First-principles data

4H-SiC with a Mg2Nb2O7 overlayer by dielectric-dependent PBE0 (remark: a learned potential made the glass) → calculated E_g of the dielectric 5.68 eV
WSi2(001) (I4/mmm) on a MgF2(100) (P4_2/mnm) substrate by r2SCAN+rVV10 with HSE06 band edges (remark: this method failed a lab check: a barrier's change between two metals on one substrate) → electron barrier height 2.55 eV, hole barrier height 7.08 eV
1L-PbBi2Te4/1L-GeSe by r2SCAN+rVV10 with HSE06 band edges (remark: unreliable, as it has next to no gap; this method failed a lab check: barrier for holes) → valence band offset E_v(bottom layer) − E_v(top layer) 0.539 eV
NbAs2(10-1) (C2/m) on top of CdSe(10-10) (P6_3mc) by r2SCAN+rVV10 (remark: this method failed a lab check: work of separation) → work of separation W_sep 0.460 J m⁻²
KCl(100) (Fm-3m)/ZnSe2(100) (Pa-3) stack by r2SCAN+rVV10 with HSE06 band edges → valence band offset E_v(film) − E_v(substrate) -2.35 eV, conduction band offset E_c(film) − E_c(substrate) 2.59 eV
Au(111) on LaAlO3(10−10) (rhombohedral perovskite structure) by r2SCAN+rVV10 with HSE06 band edges → electron barrier height 2.43 eV
PrMg(110) (Pm-3m) on a La2O2Se(0001) (P-3m1) substrate, lattice match 4 by r2SCAN+rVV10 with HSE06 band edges (remark: this method failed a lab check: a barrier's change between two metals on one substrate; 4f levels left out) → electron barrier height 0.560 eV, hole barrier height 2.70 eV
LiNbO2(0001) (P6_3/mmc)/KAlF4(102) (P4/mbm) stack by r2SCAN+rVV10 with HSE06 band edges → valence band offset E_v(film) − E_v(substrate) 8.06 eV, conduction band offset E_c(film) − E_c(substrate) 0.719 eV
Pm-3m Ni3Si(110) on P-3m1 NiTe2(0001) by r2SCAN+rVV10 → work of separation W_sep 2.58 J m⁻², smallest cross-interface atomic separation 2.46 Å, contact potential difference V_CPD 0.0110 eV
Ru5Si3(110) (Pbam) on top of Bi2Se3(0001) (R-3m) by r2SCAN+rVV10 (remark: this method failed a lab check: work of separation) → work of separation W_sep 1.60 J m⁻²
Sc2Si (Pnma) by r2SCAN → average volume per atom 19.6 Å^3/atom
Bi2O3(11-1) (P2_1/c)/GaSe(0001) (P6_3/mmc) stack by r2SCAN+rVV10 with HSE06 band edges → valence band offset E_v(film) − E_v(substrate) -0.359 eV, conduction band offset E_c(film) − E_c(substrate) 0.907 eV
AlAs(110) (F-43m)/SrZrN2(10-14) (R-3m) stack by r2SCAN+rVV10 with HSE06 band edges → valence band offset E_v(film) − E_v(substrate) 0.249 eV, conduction band offset E_c(film) − E_c(substrate) 1.08 eV
Fd-3m YRh2(100) on Cmcm Ca3VN3(100) by r2SCAN+rVV10 → smallest cross-interface atomic separation 2.15 Å, interface dipole (ID) 1.63 eV
amorphous Al2Sn2O7 on GaN by r2SCAN with hybrid band edges (remark: a learned potential made the glass; this method failed a lab check: barrier for electrons) → CBO (insulator relative to the semiconductor) -0.0960 eV
FeP2(010) (Pnnm) on top of BeTe(110) (F-43m), lattice match 2 by r2SCAN+rVV10 → work of separation W_sep 0.671 J m⁻², smallest cross-interface atomic separation 2.10 Å, interface dipole (ID) 0.762 eV
CdSnAs2(110) (I-42d)/Cs2TeCl6(110) (Fm-3m) stack by r2SCAN+rVV10 with HSE06 band edges → valence band offset E_v(film) − E_v(substrate) 2.26 eV, conduction band offset E_c(film) − E_c(substrate) -0.736 eV
Ca2Ge(100) (Pnma)/MoSe2(0001) (P6_3/mmc) stack by r2SCAN+rVV10 with HSE06 band edges → valence band offset E_v(film) − E_v(substrate) 1.24 eV, conduction band offset E_c(film) − E_c(substrate) 0.529 eV
MoTe2(0001) (P6_3/mmc) on top of Si(111) (Fd-3m) by r2SCAN+rVV10 → smallest cross-interface atomic separation 2.82 Å
Al2SiO5(101)–Pt(111) interface by r2SCAN+rVV10 (remark: this method failed a lab check: a work of adhesion's change between two substrates) → work of separation W_sep 0.830 J m⁻², adhesion energy W_ad (capped at twice the metal's surface energy) 0.828 J m⁻², wetting angle θ 127 °
MoC(10−10)–Ru(0001) interface by r2SCAN+rVV10 → work of separation W_sep 5.44 J m⁻², adhesion energy W_ad (capped at twice the metal's surface energy) 5.44 J m⁻², wetting angle θ 47.2 °, separation between the metal and substrate slabs 1.58 Å
P6/mmm YSi2(10-10) on Pm-3m Ca3BiN(110) by r2SCAN+rVV10 (remark: this method failed a lab check: work of separation) → work of separation W_sep 0.809 J m⁻²
Pd(110) (Fm-3m) on a La2O3(110) (Ia-3) substrate, lattice match 2 by r2SCAN+rVV10 with HSE06 band edges (remark: this method failed a lab check: a barrier's change between two metals on one substrate) → electron barrier height 2.34 eV, hole barrier height 2.57 eV
Ca3WO6(10-1) (P2_1/c)/LaCuO2(01-12) (R-3m) stack by r2SCAN+rVV10 with HSE06 band edges → valence band offset E_v(film) − E_v(substrate) -1.80 eV, conduction band offset E_c(film) − E_c(substrate) -0.995 eV
CsAgO(110) (I4/m) on top of ZnSnSb2(101) (I-42d) by r2SCAN+rVV10 → work of separation W_sep 0.571 J m⁻², smallest cross-interface atomic separation 2.00 Å, interface dipole (ID) -3.26 eV
In(110) (I4/mmm) on top of Pd2Ge(10-11) (P-62m) by r2SCAN+rVV10 → work of separation W_sep 2.23 J m⁻², smallest cross-interface atomic separation 2.69 Å, contact potential difference V_CPD -0.431 eV
Fm-3m CaF2(111) on Fm-3m CaO(100) by r2SCAN+rVV10 → work of separation W_sep 0.704 J m⁻², smallest cross-interface atomic separation 2.32 Å, interface dipole (ID) 0.578 eV
RuSi(100) (P2_13) on top of NaF(100) (Fm-3m) by r2SCAN+rVV10 → work of separation W_sep 0.803 J m⁻², smallest cross-interface atomic separation 2.31 Å, interface dipole (ID) 1.84 eV
Ta(110) (Im-3m) on top of BaAu2O4(112) (I4_1/a) by r2SCAN+rVV10 → smallest cross-interface atomic separation 1.82 Å, interface dipole (ID) -0.388 eV
PrBr3(10-11) (P6_3/m) on top of Si3N4(10-10) (P31c) by r2SCAN+rVV10 → work of separation W_sep 0.823 J m⁻², smallest cross-interface atomic separation 2.26 Å, interface dipole (ID) 0.0646 eV
Pm-3m SrTiO3(110) on P-4m2 InGaP2(100) [zincblende (110)] by r2SCAN+rVV10 → work of separation W_sep 1.24 J m⁻², smallest cross-interface atomic separation 1.97 Å, interface dipole (ID) -1.87 eV
HoHg(110) (Pm-3m) on top of CoSi2(110) (Fm-3m) by r2SCAN+rVV10 → work of separation W_sep 3.36 J m⁻², smallest cross-interface atomic separation 2.78 Å, contact potential difference V_CPD -1.23 eV